Simulation summary

- zinc-blende InP, Cu_{In} defect, with the pure elements as reservoirs: HSE06 (remark: not checked against measurements) formation energy for EF in the middle of the band gap 1.99 eV, ground-state defect charge for EF − EV = Eg/2 -2 e, defect formation energy at the valence band maximum (q = -1) 2.73 eV, defect formation energy at the valence band maximum (q = -2) 3.41 eV
- SiO2 on Si(001) (model 3), Si dangling bond (backed by three Si, a centre of the Pb family) with added OH near the interface, 0.9 Å into the Si from interface 1: HSE06 (remark: one site in one model; one charge is only metastable; a lower structure may be missing; the passivant also bonds to other atoms; its rebonding leaves an atom further out short of a bond; its depth differs with its charge; this method missed its lab check) Et − Ev (+2/+1), Si -0.11 eV
- α-cristobalite SiO₂(101) with a single-silanol density of 4.9 nm⁻², band of the O-H stretch of OH bonded to Al (one mode per cell) at the reacting site after the step Al-O-H* + Hf(NMe2)4 → Al-O-Hf(NMe2)3* + HNMe2 (earlier: AlMe3 monomer binds at O-H and loses Me as CH4, then H2O replaces the grafted group's Me with OH, releasing CH4 (twice)), 1.6 nm² cell: r2SCAN+rVV10 (remark: not checked against measurements; the product may have lower forms) per-cell infrared absorption intensity for light polarized normal to the surface 15 km/mol
- W₅Si₃ (No. 140), W5Si3-type structure, in tension along [100], other stresses relaxed: r2SCAN W-Si bond length (most elongated bond of this type) under a tensile strain of 0% 2.583 Å, W-Si bond length (most elongated bond of this type) under a tensile strain of 1% 2.598 Å, W-Si bond length (most elongated bond of this type) under a tensile strain of 2.5% 2.622 Å, W-Si bond length (most elongated bond of this type) under a tensile strain of 5% 2.667 Å, W-Si bond length (most elongated bond of this type) under a tensile strain of 7.5% 2.719 Å, W-Si bond length (most elongated bond of this type) under a tensile strain of 10% 2.785 Å
- shorted FeCAP made of (001)-oriented Pca21 Hf₀.₅Zr₀.₅O₂ and (111)-oriented, tantalum-terminated TaN electrodes, 8 cation planes thick, ordered alloy, rock-salt TaN strained to fit the film, abrupt single-domain model, polarization counted from cubic fluorite, with 1/2 O added for each outermost cation at its top interface, polarized toward the top interface, at the interface that the polarization points away from: r2SCAN+rVV10 (remark: not checked against measurements; an electrode reconstructed) area-normalised count of contacts from film oxygen to electrode tantalum 22.7 per nm², length of the shortest contact between oxygen in the film and tantalum in the electrode 2.12 Å, mean interfacial bond length between film O and electrode Ta 2.19 Å, area-normalised count of contacts from film zirconium to electrode tantalum 13.9 per nm², length of the shortest contact between zirconium in the film and tantalum in the electrode 2.92 Å, mean interfacial bond length between film Zr and electrode Ta 3.46 Å
- gaseous Nb(SiMe3)F3, name: trifluoro(trimethylsilyl)niobium: ωB97M-V//ωB97X-D3(BJ) (remark: not checked against measurements; a ground state's spin is unsure) first adiabatic ionization energy (cation relaxes to a rearranged structure) 6.90 eV
- amorphous In-Ga oxide (In:Ga = 1:2), O atom (neighbours Ga at 1.78 Å (which has 4 O), Ga at 1.84 Å (4 O), In at 2.25 Å (6 O); 3.31 Å from the defect) at an O vacancy holding one H (charge -1; as H on metal; the missing O was bonded to 3 Ga; nearest metals Ga at 2.0 Å, Ga at 2.0 Å, Ga at 2.6 Å, In at 3.2 Å and Ga at 3.3 Å): r2SCAN (remark: not checked against measurements; a learned potential made the glass; metals trap two of the electrons, and in HSE06 such forms are almost never as stable as charge +1; without the cell's charged background, about 0.2 eV higher per unit of positive charge; with the core hole its sign may differ) O 1s XPS binding energy shift (initial-state approximation) referenced to the mean of all O sites in the defect-free film 0.04 eV, O 1s binding energy shift without final-state effects, relative to the same atom in the absence of the defect -0.41 eV
- TiF3 adsorbed on Si/Ti-terminated Ti5Si3(0001): rev-vdW-DF2 (remark: this method missed its lab check on binding energies; the program warned about an electronic state) adsorption free energy in the harmonic approximation at 200 °C and 10 Pa -2.16 eV, adsorption free energy in the harmonic approximation at 300 °C and 10 Pa -1.88 eV, adsorption free energy in the harmonic approximation at 400 °C and 10 Pa -1.60 eV
- bare W(110), C atom (bonded to 3 H and C) of intact adsorbed EtI, coverage 0.88 per nm²: r2SCAN ΔSCF on r2SCAN+rVV10 geometries (remark: its lab check passed, but had no case like this; at best metastable, as a reacted form is lower) BE(C 1s) relative to the Fermi edge with single-line experimental calibration 284.91 eV
- (CH₃)₃CNH₂ adsorbed on Ru(0001) with a precoverage of 2.9 PF₃ nm⁻², 1.02 nm² cell: r2SCAN+rVV10//rev-vdW-DF2 (remark: the same calculation in rev-vdW-DF2 missed its lab check on clean surfaces) surface binding energy of the adsorbate, Eb (negative if bound) -1.85 eV, ΔE_ads relative to the clean surface (positive = weaker adsorption) -0.20 eV
- gas-phase ligand-exchange TS for Ga(CH₃)₃ + SiCl(CH₃)₃ → Ga(CH₃)₂Cl + Si(CH₃)₄, singlet path: ωB97X-D3(BJ) forming Si–C bond length 2.47 Å, MBO(Si···C) for the bond being formed 0.41
- OH-covered (0001) face of α-Al₂O₃ bearing 15.3 bridging OH groups per square nanometre, ordered monolayer of the silanetriol C6H7F9O3Si (O-H* + R-Si(OH)3 → O-Si(OH)2R* + H2O, R = 1H,1H,2H,2H-perfluorohexyl): BEEF-vdW on rev-vdW-DF2 geometries (remark: this kind of calculation missed its lab check; the silanes aren't cross-linked) coverage Γ with the lowest energy per adsorbed molecule (2.56 or 3.41) 3.41 molecules/nm²
- HfO₂ (No. 29), Sc_{Hf}-F_{O} complex, charge -1, spin 1/2, on the O site with 3 Hf at a mean 2.10 Å, about C1 symmetry, nucleus: F with 1 Sc at 2.14 Å and 2 Hf at 2.18 to 2.32 Å, part of the defect, 2.32 Å from the atom with the most spin: HSE06 (remark: this charge is never the stable one; the electron may be partly the host's own; in a test radical the isotropic part was over 25% off the all-electron value) ¹⁹F isotropic hyperfine interaction A_iso 269 MHz, axial component b of the fluorine-19 hyperfine interaction (A∥ = a_iso + 2b) 33.2 MHz
- amorphous indium gallium zinc oxide with an atomic ratio of In:Ga:Zn = 1:3:2, O atom (bonded to 2 Ga and 2 Zn; 3.50 Å from the defect) at interstitial H (charge +1; as a hydroxyl; nearest metals Zn at 2.2 Å, Zn at 2.4 Å, In at 2.6 Å, Zn at 2.6 Å and Ga at 2.9 Å): r2SCAN (remark: such values missed their lab check; a learned potential made the glass) C_Q (e²qQ/h) of ¹⁷O -2.10 MHz, electric field gradient asymmetry parameter 0.62
- the gas-phase reaction FeCp2 + NH3 → FeCp(NH2) + CpH: transition-state theory on r2SCAN-D4//PBE0-D3(BJ) (remark: not checked against measurements; the products need a change of spin; the barrier from the reactants' complex may be much higher) lg(k′/s⁻¹) at 200 °C and 100 Pa coreactant partial pressure, pseudo-first-order -19.6, lg(k′/s⁻¹) at 300 °C and 100 Pa coreactant partial pressure, pseudo-first-order -15.5
- ZnO (P63mc) with Pb on 6.25% of the Zn sites (2.6×10²¹ cm⁻³), periodic array of neutral dopants, at the undoped r2SCAN lattice, site symmetry 3m: r2SCAN (remark: not checked against measurements) mean nearest-neighbour distance of lead 2.288 Å, minimum nearest-neighbor bond length d_min of Pb 2.234 Å, maximum nearest-neighbor (NN) distance d_max of Pb 2.451 Å, shift of Pb away from its nominal lattice site 0.21 Å, mean NN distance dNN of the replaced atom (undoped host) 1.973 Å
- gaseous Ru(CH2CHCH2)2(NH2)2: ωB97X-D3(BJ) total dipole moment 1.68 D
- α-GaN, V_{Ga}-S_{N} complex, charge -1, spin 1/2, about C1 symmetry, nucleus: Ga with 3 N at 1.92 to 1.94 Å and 1 S at 2.27 Å, 5.27 Å from the atom with the most spin: HSE06 (remark: the isotropic part lacks core polarization) gallium-69 contact hyperfine constant 11.6 MHz, ⁶⁹Ga anisotropic hyperfine parameter b (A∥ = a + 2b) 2.67 MHz
- amorphous In-Ga-Zn oxide (In:Ga:Zn = 2:1:2), O atom (neighbours Ga at 1.93 Å (which has 4 O), In at 2.20 Å (4 O), In at 2.31 Å (6 O), In at 2.35 Å (6 O); 2.48 Å from the defect) at an O vacancy with one H 3.6 Å away (charge 0; as H on metal; the missing O was bonded to 1 In, 1 Ga and 1 Zn; the metals nearest to the vacant site are In at 1.9 Å, In at 2.0 Å, In at 2.1 Å, In at 3.3 Å and In at 3.8 Å): HSE06 on r2SCAN geometries (remark: not checked against measurements; a learned potential made the glass; this form is never the stable one in HSE06) A_iso(¹⁷O) -57.9 MHz, smallest-magnitude ¹⁷O A-tensor principal component -47.4 MHz, ¹⁷O hyperfine principal value (intermediate in magnitude) -47.6 MHz, largest-magnitude principal value of the ¹⁷O hyperfine tensor -78.7 MHz
- monoclinic ZrO₂ (No. 14), Hᵢ-C_{O} complex, charge +3, on the O site with 3 Zr at 2.05 to 2.16 Å, atom: C with 1 H at 1.09 Å, 2 O at 1.44 to 1.46 Å and 3 Zr at 2.24 to 2.77 Å, part of the defect: r2SCAN ΔSCF (remark: such values missed their lab check; less sure, as charge may have moved towards the hole) C 1s BE shift referenced to the C_i defect with charge +4 -5.21 eV, core-hole screening contribution to the C 1s binding-energy shift with respect to the carbon interstitial with charge +4 -0.61 eV
- otherwise H-covered Ge(001)-2×1, reaction PH2* + H* → PH* + H2(g) (elimination from an adsorbed fragment; the group's H leaves with the other site's H) at neighbouring atoms of two dimers in one row (Ge-PH2 and Ge-H), 2.56 nm² cell: RPBE//r2SCAN+rVV10 (remark: not checked against measurements) reaction energy to separated products at the most favourable site found 0.99 eV
- (Li, Y) co-doped layered hexagonal ZnO with 8.33% Li and 8.33% Y on the cation sites, layers held flat, stress-free, one quasi-random Zn40Li4Y4O48 cell: HSE06 on r2SCAN+rVV10 geometries (remark: not checked against measurements) ΔE vs. wurtzite (B4) 78.1 meV per formula unit
- reaction [Te(C₃H₂O₄)(OH)₅]⁻ + C₃H₄O₄ ⇌ [TeO(C₃H₃O₄)₂(OH)₃]⁻ + H₂O in aqueous solution, ligand, in any protonation state: malonate: ωB97M-V/SMD//B3LYP-D4 with 12 explicit outer waters (remark: not checked against measurements, and ωB97M-V/SMD's mean absolute error on binding constants is 2.5 log units) log K value for the reaction at 25 °C -3.7, standard Gibbs energy of reaction (ΔrG°) at 25 °C 21.4 kJ/mol
- bare p(2×2) buckled-dimer (100) surface of silicon modified by adding 0.8 HBr per square nanometer, recoil ejection of H from the surface, kick along the outward normal to the H atom, which has 1 H-Si bond to the surface and lies 0.63 Å below the highest atom, 1.18 nm² cell at 0 K, one trajectory after a recoil of 3.687 eV: r2SCAN molecular dynamics elevation of H relative to its starting height at an elapsed time of 2.14 fs 0.53 Å, elevation of H relative to its starting height at an elapsed time of 4.96 fs 1.05 Å, elevation of H relative to its starting height at an elapsed time of 9.22 fs 1.56 Å, elevation of H relative to its starting height at an elapsed time of 15.28 fs 2.05 Å